Formula  Space group  Case  Theory  Remark  Result
hexagonal LaZnAsN  P63mc  neutral N vacancy (V_{N}), supercell of 32 atoms  HSE06  -  DOS within ~0.4 eV of EF 0.493 states/eV per atom
Ti3Pd5  P4/mmm  W substituting for Pd (next to 5 Pd and 5 Ti), 1 in 20  PET-OMat-S (machine-learned potential)  -  substitutional energy 2.67 eV
orthorhombic CsRbLi4Sb2  Pmm2  neutral Sb vacancy (V_{Sb}) (site 2 of 2), supercell of 32 atoms  LDA  doubtful  total magnetic moment per cell 0.260 μB; maximum local spin moment 0.018 μB
Cd2Zn4S2TeSe3  Cm  -  Stillinger-Weber (force field)  -  vt (polycrystal) 2.618 km s⁻¹; Debye temperature from elastic wave velocities 299.3 K
benitoite-type BaSi4O9  -  Cu at the Si position (Cu_{Si}) (6-fold site), 1/8 substitution  HSE06  -  calculated maximum gap around the Fermi energy 3.471 eV; calculated energy gap between occupied and unoccupied states 0.289 eV; total magnetic moment per cell 1 μB; maximum local spin moment 1.055 μB
trigonal HfZr2TiSe8  P3m1  Sc at the Zr position (Sc_{Zr}) (site 1 of 2), 1/8 substitution  SOGGA  -  calculated energy gap between occupied and unoccupied states 0.000 eV
monoclinic MgZn2HgSeTe3  Pm  -  PBEsol  -  shear modulus (VRH average) 17.93 GPa; Hill-averaged Young's modulus 47.66 GPa; maximum zone-centre vibrational frequency of the computational cell 275.1 1/cm; MgZn3SeTe3–MgHg3SeTe3 mixing energy (Pmm2 endmembers as reference) 4.021 meV atom⁻¹; Poisson's ratio (Hill) 0.329; vL (polycrystal) 3.481 km s⁻¹
Y3CuSiS7  P63  -  HSE06  -  E_f -1.74 eV atom⁻¹
hexagonal Mg3Y3Cu2Ga  P-62m  (10-10)-oriented surface, 6.4 Å slab  r2SCAN+D3(BJ)-ATM  -  work function 3.07 eV
C40 TaSi2  P6422  Li substituting for Si, 16.7% Li  r2SCAN  -  unit-cell parameter a 4.778 angstrom; cell length c 6.651 angstrom; ⟨d⟩ from the doped site to its 14 NNs 2.863 angstrom; change in average atomic volume 1.608 %
In2Te  C2/m  (001) surface, 6.2 Å film  r2SCAN  doubtful  DOS within ~0.2 eV of EF 0.368 states/eV per atom
orthorhombic NaNb3O8  Pmmn  Zr at the Nb position (Zr_{Nb}) (4-fold site), 1/12 substitution  HSE06  -  substitutional energy 0.99 eV
tetragonal Hf2NbGe2  P4/mbm  -  LAK  -  calculated energy band gap 0.00 eV
NbPdSi  Pnma  -  r2SCAN+rVV10  doubtful: it includes the strain energy of another functional's geometry  E_f -0.73 eV atom⁻¹
trigonal Hf2TiSe6  P-31m  free-standing 2D crystal, 2 ML  HSE06+D3  -  calculated energy band gap 0.79 eV
orthorhombic TeS  P212121  -  HSE06+D3(BJ)  -  calculated maximum gap around the Fermi energy 1.516 eV; calculated energy gap between occupied and unoccupied states 1.516 eV
tetragonal Fr2PtH2  I4/mmm  (100)-oriented surface, 4.4 Å slab  r2SCAN  -  surface energy σ 0.30 J/m²
trigonal KLiMnCl6  P312  -  HSE06  -  net spin moment 0.33 Bohr magnetons per atom
MnAu3  -  thin (100)-oriented layer, around 8 angstroms thick, outermost gold swapped out for palladium  HSE06  -  calculated energy band gap 0.00 eV
PH4I  P4/nmm  sheet, 1 layer  rVV10  -  calculated min. direct gap 3.719 eV
monoclinic Sc4InSe6  P21/m  Zn at the In position (Zn_{In}), 1/4 substitution  r2SCAN+rVV10  -  DOS within ~0.4 eV of EF 0.334 states/eV per atom
tetragonal Ca2MnPd9  P4/mmm  neutral Pd vacancy (V_{Pd}) (site 4 of 4), supercell of 24 atoms  PBEsol  -  DOS within ~0.4 eV of EF 0.767 states/eV per atom; spin polarisation in the vicinity of the Fermi level 0.13 %; total magnetic moment per cell 8.739 μB; maximum local spin moment 3.921 μB
cubic YAu5  F-43m  -  r2SCAN  -  E_f -0.48 eV atom⁻¹
orthorhombic Cu2ZnSiS2Te2  Fmm2  -  HSE06  -  E_f -0.43 eV atom⁻¹
tetragonal KNaLaNbO5  P4/nmm  (100)-oriented surface, 8.6 Å slab  HSE12s  -  VBM depth below vacuum 5.33 eV
tetragonal MgZr  P4/nmm  (100)-oriented surface, 9.2 Å slab  vdW-DF3-opt1  -  DOS within ~0.2 eV of EF 1.127 states/eV per atom
rhombohedral MgPbS2  R-3m  (11-20)-oriented surface, 9.7 Å slab  PBEsol  -  electron affinity 3.67 eV
monoclinic RhNi3Ge4  Pm  neutral Ge vacancy (V_{Ge}) (site 1 of 4), 32 atoms per supercell, pure elements as reference  HSE06  doubtful: it includes the strain energy of another functional's geometry  E_form 2.60 eV
tetradymite-type Sb2SeTe2  -  -  LDA  -  calculated energy gap between occupied and unoccupied states 0.030 eV
tetragonal Ag2AuVS4  I-42m  (100)-oriented surface, 11.1 Å slab  HSEsol+SOC  doubtful: this k-mesh is coarse for a metal  VBM depth below vacuum 6.44 eV
rhombohedral La2Sc  R32  (10-10)-oriented surface, 3.6 Å slab  LDA  doubtful: it includes the strain energy of another functional's geometry  surface energy σ 1.11 J/m²
HfTiGe2O8  Pm  S substituting for O (site 1 of 8), 12.5% S  HSE06  -  calculated maximum gap around the Fermi energy 1.821 eV; calculated energy gap between occupied and unoccupied states 1.821 eV